GaN (P6₃mc), F interstitial at the c-type screw TD, b = [0001], u = [0001], lowest-energy core of those found, linear defect density 1/(10.4 Å) by r²SCAN (remark: not checked against measurements) → transition level above the bulk valence band (+1/-1, at the core) 1.66 eV, transition level above the bulk valence band (+3/+2, in the bulk) 0.02 eV, transition level above the bulk valence band (+2/-1, in the bulk) 0.34 eV
V_Si near the SiO₂/Si₀.₇₅Ge₀.₂₅(001) interface (Si₀.₇₅Ge₀.₂₅ pseudomorphic to Si), at a depth of 0.6 Å in the Si₀.₇₅Ge₀.₂₅ from interface 2, with 2 O + 2 Si as nearest neighbors by HISS (remark: one site in one model; includes a wider rearrangement of the stack; not converged with the cell's size; the same calculation in HSE06 missed its lab check) → transition level above valence band of Si0.75Ge0.25 (+1/0) 0.18 eV
amorphous HfO2 with 6.7 OH per nm², MoO2Cl2 adsorbed on a full inhibitor layer of trimethoxy(propyl)silane (bound by Si(nPr)(OMe)3 + H* → SiC5H13O2* + CH4O; 2.5 per nm²), 1.19 nm² cell by HSE06-D3(BJ)//r2SCAN+rVV10 (remark: not checked against measurements; one patch of a glass that a learned potential made) → molecular adsorption energy (negative if bound) -0.49 eV
a single W adatom on Mo(110) with Sn in a quarter of its top layer by transition-state theory on PBEsol with r2SCAN+rVV10's prefactor (remark: not checked against measurements; the added element's arrangement is assumed; the prefactor is assumed, and may be tenfold off) → rate per path of exchange with a surface atom (25 °C) 6.9e-25 s⁻¹, rate per path of exchange with a surface atom (100 °C) 1.5e-17 s⁻¹, rate per path of exchange with a surface atom (250 °C) 3.4e-09 s⁻¹, rate per path of exchange with a surface atom (400 °C) 0.00015 s⁻¹
scission of the Si-N bond of SiF₃-NHSiH₃ (a Si3N4 model cluster) by NH₂O⁻ in aqueous solution, 3 additional explicit water molecules, 1 M etchant, associative mechanism by LC-ωPBE-D3(BJ)/SMD//B3LYP-D4 (remark: this method missed its lab check) → Gibbs energy of the third intermediate relative to the separated reactants (adduct, 25 °C) -30.2 kJ/mol, Gibbs energy of the fourth intermediate relative to the separated reactants (adduct, 25 °C) -53.0 kJ/mol, Gibbs energy of the fifth intermediate relative to the separated reactants (adduct, 25 °C) -83.1 kJ/mol, Gibbs energy of the product complex relative to the separated reactants (25 °C) -84.4 kJ/mol
amorphous In-Ga-Zn oxide (In:Ga:Zn = 3:1:2), In atom (bonded to 5 O; 2.77 Å from the defect) at interstitial H (charge +1; as a hydroxyl; nearest metals Ga at 2.7 Å, In at 2.8 Å, In at 2.8 Å, In at 2.8 Å and Zn at 2.9 Å) by LAK on r2SCAN geometries (remark: such values missed their lab check, which had only other elements; a learned potential made the glass; includes a lasting rearrangement of the glass) → quadrupole coupling C_Q of ¹¹⁵In 141 MHz
CH₃CH(CH₃)NCHCNC(CH₂)CH₃(ads) → CH₃CH(CH₃)NCHCNC(CH₂)CH₂(ads) + H(ads) on the Ni(111) surface by RPBE//rev-vdW-DF2 (remark: not checked against measurements) → reaction energy (each species adsorbed separately) 0.02 eV
gaseous IrI(CO), name: carbonyliodoiridium by PBE0-D3(BJ)//ωB97X-D3(BJ) (remark: a ground state's spin is unsure) → electronic energy of the singlet relative to the triplet 0.04 eV